Crystal; Space group; Theory; Result
MoTa3W6; #11; DFT (r2SCAN); "electric field gradient (EFG) Vzz at molybdenum nuclei -2.08 ×10²¹ V/m²; quadrupole asymmetry parameter for molybdenum 0.06; Mo quadrupolar coupling constant CQ (absolute value) 1.10 MHz; highest Mo NQR frequency 0.331 MHz"
PbCd(CO3)2; R-3; DFT (r2SCAN); "electric field gradient (EFG) Vzz at lead nuclei -6.54 ×10²¹ V/m²; quadrupole asymmetry parameter for lead 0.00; electric field gradient (EFG) Vzz at cadmium nuclei -0.94 ×10²¹ V/m²; quadrupole asymmetry parameter for cadmium 0.00; electric field gradient (EFG) Vzz at carbon nuclei 2.90 ×10²¹ V/m²; quadrupole asymmetry parameter for carbon 0.00"